Simulation summary

Crystal; Symmetry; Case; Method; Computed energy band gap [eV]
Pb5Ge6C; No. 6; cell parameters taken from Sn5Ge6C; LDA; 0.0
Ga5N2PBi2; No. 160; -; SOGGA; 0.0
C4H12I6O4Ta2; No. 2; cell parameters taken from C4H12Br6O4Ta2; HSE06+D3; 2.3
Ba3SnO4; No. 25; -; PBEsol; 1.0